crystal; space group; system; functional; remark; result
α-cristobalite SiO2(101) with 4.9 single silanols per nm²; -; "reaction O-AlMe(OiPr)* + H → O-Al(OiPr)* + CH4 (ligand's removal by a hydrogen atom; following O-H* + AlMe2(OiPr) → O-AlMe(OiPr)* + CH4; the grafted Al is bonded to one O and one OH of the surface), 1.63 nm² cell"; rev-vdW-DF2//r²SCAN+rVV10; not checked against measurements; "activation barrier relative to the adsorbed state 0.60 eV; relative energy of the transition state (zero = separated reactants) 0.55 eV; energy barrier of the reverse surface reaction, from adsorbed products 1.79 eV; overall reaction barrier, maximum energy rise from any state to a subsequent state, including product desorption 0.60 eV"
molecular O₂ at an interstitial site in a-In-Ga-O (In:Ga atomic ratio 1:1); -; charge -1, as a superoxide ion, with O bonded to In at 2.34 Å, and O bonded to Ga at 2.09 Å; DFT (r2SCAN); a learned potential made the glass; "O–O bond distance 1.315 Å; harmonic frequency of the defect's highest localized mode with the host clamped 1200 cm⁻¹; average Bader charge of those O atoms -0.39 e"
clean Si(100)-p(2×2) with buckled dimers; -; band of the symmetric C-H stretch of CH3 bonded to N (2 modes per cell) at the reacting site after the step SiMe3(NMe2) → SiMe3* + NMe2*, 1.2 nm² surface cell; rev-vdW-DF2; the product may have lower forms; intensity-weighted average harmonic wavenumber 2857 cm⁻¹
low-density non-crystalline InGaZnO₄ (mass density 5.24 g/cm³); -; "Zn atom (bonded to 4 O; 3.69 Å from the defect) at an O vacancy (charge 0; the missing O was bonded to 1 Ga and 2 Zn; nearest metals Ga at 1.4 Å, Zn at 1.6 Å, Zn at 2.4 Å, Zn at 3.2 Å and In at 3.5 Å)"; DFT (r2SCAN); "not checked against measurements; a learned potential made the glass; with the core hole its sign may differ"; "initial-state ΔBE(Zn 1s) vs. the Zn mean in the defect-free film 0.35 eV; initial-state Zn 1s core-level shift (CLS) from the same atom's binding energy in the pristine structure -0.17 eV"
gas-phase dissociative ionization e⁻ + As(OEt)3 → As(OEt)2 + OEt⁺ (rearranged) + 2 e⁻; -; -; ωB97M-V//ωB97X-D3(BJ); not checked against measurements; thermodynamic threshold (T = 0 K) 9.53 eV
reaction Si2H6* + Cl* → SiH3SiH2* + HCl* on Mo/Si-terminated tetragonal MoSi2(110); -; -; r²SCAN+rVV10//rev-vdW-DF2; "not checked against measurements; an adsorbate has partly split"; Δ_rE for separately adsorbed species 0.83 eV
Ba:HfO₂ in the antipolar Pbca phase, 3.12 cation% Ba, with compensating V_O on 1.56% of O sites; -; epitaxially strained to the (111) plane of the polar phase at +3% biaxial strain, in its own lowest-energy orientation, single Hf₃₁BaO₆₃ SQS; r²SCAN+rVV10; -; "Bader charge of Ba (average) 1.55 e; Bader charge of Hf (average) 2.73 e; Bader charge of O (average) -1.37 e"
solution-phase equilibrium C₂H₃O₂⁻ + [Pt(H₂O)₄]²⁺ ⇌ [Pt(C₂H₃O₂)(H₂O)₃]⁺ + H₂O (solvent: water); -; ligand, in any protonation state: acetate; DLPNO-CCSD(T)/CBS//B3LYP-D4 plus ωB97M-V/SMD solvation with no outer waters; "the same calculation in ωB97M-V/SMD missed its lab check; the method's mean absolute error on like measurements is 9.5 log units"; log10 of the complex formation constant at 25 °C 16.5
initially bare NiAl(110), after adsorbing 4.3 O per nm²; -; 0.92 nm² cell; RPBE//r²SCAN+rVV10; r2SCAN+rVV10 missed its lab check on level shifts; "Φ 4.87 eV; change in work function from the unmodified surface 0.25 eV"
fragmentation of surface-bound Al(CH₃CH(CH₂)CH₃)Br₂ into AlBr₂ and CH₃CH(CH₂)CH₃ adsorbates on the aluminum-terminated (110) facet of Al₃Ta; -; -; rev-vdW-DF2; this method missed its lab check; "activation energy from the adsorbed reactant 0.54 eV; apparent activation energy relative to the gas-phase reactant -1.69 eV"
RhSi; P213; free-standing 0.64 nm diameter [111] nanowire, 20 atoms per repeat, as Rh10Si10; DFT (r2SCAN); -; calculated band gap energy E_g 0.15 eV
the aqueous oxidation of the Si-H bond of Si(AsH2)(SiH3)(OH)-H (a cluster model of silicon with arsenic) by peracetic acid; -; 3 further explicit waters, etchant at 1 mol/L, an alternative to the lowest path found, multistep oxidation; ωB97M-V/SMD//B3LYP-D4; this method missed its lab check; effective activation Gibbs energy at 25 °C (maximum rise above the lowest preceding minimum, reactants included) 117.6 kJ/mol
amorphous Ta2O5 with 4.7 OH per nm²; -; "reaction [C4H9S]* + MoCl5 → Cl* + [C4H9S]MoCl4 at a full inhibitor layer of butanethiol (bound by BuSH + OH* → C4H9S* + H2O; 3.1 per nm²), 1.27 nm² cell, gas at 10 Pa"; transition-state theory on r²SCAN+rVV10; "not checked against measurements; a higher saddle may lie on the way; from a constrained structure, not a true saddle; in the adsorbed product the ligand only bridges to the surface; one patch of a glass that a learned potential made; other bonds change too; the products lie above the transition state; the separated products may be too high; the slab has a lower form; with estimated vibrations"; "common logarithm of the net per-site reaction rate in s⁻¹ at 250 °C, competition from other reactions ignored 4.1; common logarithm of the net per-site reaction rate in s⁻¹ at 400 °C, competition from other reactions ignored 4.1; common logarithm of the net per-site reaction rate in s⁻¹ at 550 °C, competition from other reactions ignored 4.0"
ZrSiO4; I41/amd; Hf on Zr's site, in the growth that favours it most, with chemical potentials relative to the elements of -2.12 eV for Hf and -1.96 eV for Zr; r²SCAN with HSE06 band edges; not checked against measurements; "E_f(q = 0, E_F = E_VBM) 0.01 eV; energy of defect formation with the Fermi level at the gap centre 0.01 eV"
gas-phase dissociative electron attachment e⁻ + ZrCl3(SMe) → ZrCl3⁻ + SMe; -; -; r²SCAN-D4//ωB97X-D3(BJ); "not checked against measurements; a ground state's spin is unsure"; thermodynamic threshold (T = 0 K) 2.26 eV
initially bare MgO(100), after adsorbing 5.7 HBr per nm²; -; removal of one surface atom as H2O(g), 1.41 nm² cell; r²SCAN+rVV10; "not checked against measurements; a rebuilt layer, which a real surface needn't reach; an upper bound"; lowest removal energy found among the sites, with any ligands supplied by the surface 2.07 eV
clean Ru(0001); -; "reaction TiCl4 → TiCl3* + Cl* at a full inhibitor layer of aniline (bound by aniline → C6H6N* + ½ H2; 1.9 per nm²), 10 Pa gas pressure, 1.57 nm² cell"; transition-state theory on rev-vdW-DF2//r²SCAN+rVV10; "not checked against measurements; the product can fall back, so it assumes a further step that takes 1 s; with estimated vibrations"; "common logarithm of the net per-site reaction rate in s⁻¹ at 150 °C, competition from other reactions ignored 1.5; common logarithm of the net per-site reaction rate in s⁻¹ at 250 °C, competition from other reactions ignored 1.4; common logarithm of the net per-site reaction rate in s⁻¹ at 350 °C, competition from other reactions ignored 1.3"
Sn in place of Al at the 180° domain wall on (10-10) in wurtzite AlN; -; the zigzag inversion boundary IDB*, charge +1, one defect per 93 Å² of wall, wall moving held flat; PBEsol on r²SCAN+rVV10 geometries; not checked against measurements; energy barrier for moving the defect-free domain wall over the same wall area 2.868 eV
polar orthorhombic (Pca21) Hf0.5Zr0.5O2 with Fe on 6.25% of the cation sites and compensating vacancies on 1.56% of the O sites; -; stress-free, one quasi-random Hf15Zr15Fe2O63 cell; r²SCAN+rVV10; -; "ECN of Fe 5.3; mean bond length around Fe 2.036 Å; ECN of Hf 6.7; mean bond length around Hf 2.126 Å; ECN of Zr 6.7; mean bond length around Zr 2.141 Å"
InAl₇N₈; Cm; oxygen interstitial defect, ordered phase of the alloy; hybrid DFT (HSE06); "a lower state may be missing; the host's gap may be too narrow; this method missed its lab check"; "ε(0/+) − E_v 1.29 eV; E_c − ε(0/+) 3.26 eV; ε(2-/0) − E_v 2.93 eV; E_c − ε(2-/0) 1.62 eV"
amorphous HfO2 with 6.7 OH per nm²; -; "reaction Hf(NEtMe)4 → HfC12H32N4(H)* (in which the surface's O-H bond parts, with what it took from the surface in brackets; Hf(NEtMe)4 = tetrakis(ethylmethylamido)hafnium) at a full inhibitor layer of butylphosphonic acid (bound by BuPO3H2 + OH* → PC4H10O3* + H2O; 3.3 per nm²), 1.19 nm² cell"; rev-vdW-DF2//r²SCAN+rVV10; "not checked against measurements; an unconfirmed saddle; one patch of a glass that a learned potential made"; "ΔE_TS (vs. separated reactants) 1.04 eV; activation energy from the adsorbed state 1.76 eV; ΔE_TS, inhibited minus uninhibited surface, each at its best site 2.26 eV"
an isolated pair of neutral I and Bi atoms; -; lowest electronic state found, relative to the separate atoms; scalar-relativistic PBE0; "not checked against measurements; lacks spin-orbit coupling, which matters here"; "interaction energy at a separation of 1.2 Å 168.1 eV; interaction energy at a separation of 1.3 Å 113.0 eV; interaction energy at a separation of 1.4 Å 76.93 eV; interaction energy at a separation of 1.5 Å 52.62 eV; interaction energy at a separation of 1.6 Å 35.87 eV; interaction energy at a separation of 1.8 Å 15.84 eV"
acac* + CH₃OH* → Hacac* + CH₃O* on Rh(111); -; Hacac: acetylacetone (enol), acac: acetylacetonate; harmonic transition-state theory on optB88-vdW//rev-vdW-DF2; "the same calculation in rev-vdW-DF2 missed its lab check on barriers; a lower minimum lies just before the saddle"; "200 °C forward rate constant per site at unit coverages, log10(k/s⁻¹) 9.6; 300 °C forward rate constant per site at unit coverages, log10(k/s⁻¹) 9.8; 400 °C forward rate constant per site at unit coverages, log10(k/s⁻¹) 10.0"
Σ3 (110)/(114)[11̄0] asymmetric tilt boundary in a diamond-cubic Ge bicrystal; -; -; DFT (r2SCAN); may depend on the cell's size; radius of the largest interstitial hole, to the nearest nucleus 3.06 Å